Computed values

| Formula | Space group | System | Method | Result |
|---|---|---|---|---|
| ZrTi3N2 | Imma | at 4 GPa | optB86b-vdW | D(E) averaged from about 0.4 eV below to about 0.4 eV above EF 0.541 states/eV per atom |
| B2 MnNi | - | +4.5% uniaxial strain along [111] | AM05 | lowest zone-center optical phonon frequency (negative if imaginary) 219.8 cm^-1 |